Calculated properties

| Formula | Space group | Case | Theory | Result |
|---|---|---|---|---|
| In2 Te2 Zn1 | P21/m | - | PET-OMAD-S (machine-learned potential) | formation enthalpy -0.16 eV/atom |
| B12 Ti1 | Fm-3m | on the lattice of HfB12 | PET-OMat-S (machine-learned potential) | incompressibility 205 GPa |